{"compound": "lead palladium oxide (PbPdO2)", "space_group": "Imma, no. 74", "system": "neutral Pd vacancy, 32-atom cell, μi = μi(pure element)", "method": "HSE06", "remark": "doubtful: it includes the strain energy of another functional's geometry", "formation energy E_f [eV]": 2.8}
{"compound": "Co5Ga4Mn", "space_group": "P4/mmm, no. 123", "method": "PBEsol", "volume [Å3/atom]": 11}
{"compound": "Ca6O8V", "space_group": "I4/mmm, no. 139", "system": "neutral Ca self-interstitial, periodic cell with 30 atoms", "method": "optB88-vdW+SOC", "remark": "doubtful: the average over energy may be far from the value at the Fermi level itself, and can even change the other way", "DOS near EF (about ±0.4 eV) [states/eV per atom]": 0.183}
{"compound": "GaIn4P4Sb", "space_group": "Imm2, no. 44", "method": "PET-OMat-S+D3(BJ) (machine-learned potential)", "lowest Γ-point phonon frequency excluding acoustic modes (imaginary reported as negative) [cm⁻¹]": 40.51}
{"compound": "half-Heusler AsIrTi", "method": "HSE06", "effective mass of electrons [m_0]": 0.28}
{"compound": "Ga2NiRh3", "space_group": "P4/mmm, no. 123", "method": "HSE06", "theoretical energy band gap [eV]": 0.0}
{"compound": "GaIn2SeTe2", "space_group": "I4mm, no. 107", "method": "v2-sregTM", "theoretical energy band gap [eV]": 0.0}
{"compound": "Ti2Mo3", "space_group": "C2/m", "system": "(100) surface, 12.7 Å film", "method": "PBEsol", "surface formation energy [J/m²]": 2.5}
{"compound": "(001) GaPd5Pt6 surface", "space_group": "Immm, no. 71", "system": "5.8 Å slab", "method": "LDA", "remark": "doubtful: it includes the strain energy of another functional's geometry", "surface formation energy [J/m²]": 2.4}
{"compound": "Al4Ni2PtRu", "space_group": "P4/mmm, no. 123", "system": "neutral Pt-on-Al antisite defect, 32-atom cell, μi = μi(pure element)", "method": "BEEF-vdW", "remark": "doubtful: it includes the strain energy of another functional's geometry", "formation energy E_f [eV]": 1.1}
{"compound": "(110) Fe4Hf5Zn surface", "space_group": "P4/mmm, no. 123", "system": "8.8 Å slab", "method": "HSE06", "remark": "doubtful: it includes the strain energy of another functional's geometry", "surface formation energy [J/m²]": 2.6}
{"compound": "(100) Ag8Au3 surface", "space_group": "C2/m, no. 12", "system": "4.4 Å slab", "method": "HISS", "theoretical energy band gap [eV]": 0.0}